Calculated properties

Formula; Functional; Remark; Electron barrier height [eV]; Hole barrier height [eV]
film of K on InGaAs2(110); r2SCAN with HSE06 band edges; "this method failed a lab check: a barrier's change between two contacts on one III–V crystal; this method failed a lab check: a barrier's change between two nitrides or other such compounds on Si or Ge"; -0.30; 0.82
rutile IrO2(110) on a rhombohedral SnSb2Te4(0001) substrate; r2SCAN+rVV10 with HSE06 band edges; this method failed a lab check: a barrier's change between two metals on one substrate; 0.11; 0.11